First-principles data

At the r2SCAN level, Ti4Nb4Pt (Fmmm, No. 69) shows a calculated band gap including spin-orbit coupling of 0.00 eV. At the r²SCAN+rVV10 level, CoSCl (Pmmn) shows a magnetization M of 0.00 Bohr magnetons per atom. At the r2SCAN level, Y4Ge3S12 (R3c, No. 161) shows a mean atoms-in-molecules (AIM) charge on Y of 2.07 e, a mean atoms-in-molecules (AIM) charge on Ge of 1.44 e and a mean atoms-in-molecules (AIM) charge on S of -1.05 e. At the r2SCAN level, Pd3Ag4Bi (I4/mmm, No. 139) shows an imaginary part of the interband dielectric function at 0.5 eV of 111, an imaginary part of the interband dielectric function at 0.75 eV of 51, an imaginary part of the interband dielectric function at 1 eV of 31, an imaginary part of the interband dielectric function at 1.25 eV of 26, an imaginary part of the interband dielectric function at 1.5 eV of 22 and an imaginary part of the interband dielectric function at 2 eV of 16.